[HSE06 (relaxed in HSE06) + transition-state theory with r2SCAN prefactors] H_O in a-InHfO (In:Hf = 5:1), site-averaged (remark: a learned potential made the glass; not checked against measurements; in r2SCAN it would probably ionise first at some sites): log10 of the lowest-barrier hop's rate per second (charge +1, from H on metal to a hydroxyl, at 100 °C) = -2.5, log10 of the lowest-barrier hop's rate per second (charge +1, from H on metal to a hydroxyl, at 250 °C) = 1.9, log10 of the lowest-barrier hop's rate per second (charge +1, from H on metal to a hydroxyl, at 400 °C) = 4.4
[harmonic transition-state theory on optB88-vdW//rev-vdW-DF2] the reaction Ti(N(CH3)2)2Cl2* + H* → Ti(N(CH3)2)Cl2* + HN(CH3)2* on Si/Ti-terminated C54-TiSi2(131) (axes a < b < c) (remark: the same calculation in rev-vdW-DF2 missed its lab check on barriers): log10 of the forward rate constant in s⁻¹ (200 °C, per site at unit coverages) = 0.9, log10 of the forward rate constant in s⁻¹ (300 °C, per site at unit coverages) = 3.2, log10 of the forward rate constant in s⁻¹ (400 °C, per site at unit coverages) = 4.8, log10 of the backward rate constant in s⁻¹ (300 °C, per site at unit coverages) = -7.2